First-principles data

With r2SCAN, we obtain for SrHfGe₂O₇ [C2, No. 5] an average Bader charge of Sr of 1.66 e, an average Bader charge of Hf of 2.78 e, an average Bader charge of Ge of 2.49 e and an average Bader charge of O of -1.35 e.
Calculations on CeSCl [P2₁/c, No. 14] with r2SCAN+rVV10 yield a magnetic moment on the cerium atom of 0.98 Bohr magnetons.
Calculations on Mg₄Ag₂In₅ [P2/m, No. 10] with r2SCAN yield a reflectivity at 450 nm of 82 %, a reflectivity at 550 nm of 84 %, a reflectivity at 633 nm of 86 % and a reflectivity at 650 nm of 86 %.
With r2SCAN+rVV10, we obtain for Fr₂CuAsBr₆ [Fm3̄m, No. 225] a francium electric field gradient (V_zz) of 0.00 ×10²¹ V/m², a copper electric field gradient (V_zz) of 0.00 ×10²¹ V/m², an arsenic electric field gradient (V_zz) of 0.00 ×10²¹ V/m², a bromine electric field gradient (V_zz) of 39.6 ×10²¹ V/m², an EFG asymmetry parameter η at the Br site of 0.00 and a magnitude of the Br quadrupole coupling constant of 296 MHz.
With r2SCAN, we obtain for V₂ZnAl [P4/mmm, No. 123] a mean imaginary part of the interband dielectric function from 800 to 2500 nm of 17.
Calculations on MnCo2GaC [P4/mmm] with r2SCAN yield a real permittivity ε′ at 633 nm of 7.3 and an ε_2 at 633 nm of 19.
With r2SCAN+rVV10, we obtain for Ba₃AuP [P2₁/m, No. 11] an average Bader volume of Ba of 42.9 Å^3, an average Bader volume of Au of 45.9 Å^3 and an average Bader volume of P of 43.3 Å^3.
Calculations on Cs4IrO5 [I4] with r2SCAN yield a separation of the two highest valence bands in the VBM spin channel of 0.00 eV.
With r2SCAN, we obtain for CoIr3 [P-6m2] a heat of formation of 0.0 eV per atom.
Calculations on Rb₃TlMn₂Br₉ [P3̄m1, No. 164] with r2SCAN+U+rVV10 yield a maximum sphere-projected spin moment of 4.44 Bohr magnetons.
With r2SCAN+rVV10, we obtain for ordered TiSe₀.₅S₁.₅ [R3̄m, No. 166] an elastic shear modulus of 19.6 GPa, a tensile modulus of 50.2 GPa, a Poisson's ratio of 0.28, a D_calc of 3.63 g/cm³, an inverse volume compressibility of 30.8 GPa and a universal anisotropy factor A_U of 12.
With r2SCAN, we obtain for TiCoZnAl [F4̄3m, No. 216] a net spin moment of 0.0 Bohr magnetons per atom.
Calculations on Sr₃LaMn₂Ti₂O₁₂ [R3̄m, No. 166] with r2SCAN+U yield an incompressibility of 183 GPa.
With HSE06, we obtain for Ni₂PdPtTe₆ [R3, No. 146] a largest absolute integrated magnetization in any Ni atomic sphere of 1.08 Bohr magnetons.
Calculations on TiRuRhIr [Pmmm] with r2SCAN yield an interband part of Im ε(ω) at a photon energy of 0.5 eV of 65, an interband part of Im ε(ω) at a photon energy of 0.75 eV of 45, an interband part of Im ε(ω) at a photon energy of 1 eV of 44, an interband part of Im ε(ω) at a photon energy of 1.25 eV of 43, an interband part of Im ε(ω) at a photon energy of 1.5 eV of 32 and an interband part of Im ε(ω) at a photon energy of 2 eV of 37.
Calculations on FrF2 [I4/mmm] with r2SCAN yield a heat of formation of -2.0 eV per atom.
With r2SCAN, we obtain for InSbO₄ [I4₁md, No. 109] an indium electric field gradient (V_zz) of 11.5 ×10²¹ V/m², an EFG asymmetry parameter η at the In site of 0.53, a magnitude of the In quadrupole coupling constant of 215 MHz, a highest In NQR frequency of 35.1 MHz, an antimony electric field gradient (V_zz) of 13.1 ×10²¹ V/m² and an EFG asymmetry parameter η at the Sb site of 0.19.
With r2SCAN+U, we obtain for MnSn₂O₆ [P4₂/mnm, No. 136] a volume per atom of 11 Å³ per atom.
Calculations on MgZr6Bi2 [P-62m] with r2SCAN yield an interband part of Im ε(ω) at a photon energy of 0.5 eV of 28, an interband part of Im ε(ω) at a photon energy of 0.75 eV of 29, an interband part of Im ε(ω) at a photon energy of 1 eV of 28, an interband part of Im ε(ω) at a photon energy of 1.25 eV of 32, an interband part of Im ε(ω) at a photon energy of 1.5 eV of 28 and an interband part of Im ε(ω) at a photon energy of 2 eV of 20.
With GW (G0W0 from r2SCAN), we obtain for Ca₂Ge [Pnma, No. 62] a theoretical electronic band gap of 0.9 eV.
With r2SCAN, we obtain for AgGeF5 [C2/c] an average Bader charge of Ag of 0.86 e, an average Bader charge of Ge of 2.80 e and an average Bader charge of F of -0.73 e.
With r2SCAN, we obtain for Cu3Au4Zn [I4/mmm] an elastic shear modulus of 26.5 GPa, a tensile modulus of 75.0 GPa, a Poisson's ratio of 0.42, a D_calc of 14.7 g/cm³, an inverse volume compressibility of 151 GPa and a universal anisotropy factor A_U of 7.0.
With r2SCAN shifted to the HSE06 gap, we obtain for TaFeAs [F4̄3m, No. 216] an absorption coefficient at 589 nm from direct transitions of 0.00 per μm and an ideal solar conversion efficiency of a 0.5 micron thick PV cell without phonon-assisted absorption of 6.2 %.
With r2SCAN+U, we obtain for Ba2MoF8 [C2/m] a Curie-Weiss temperature θ_CW of -0.67 K.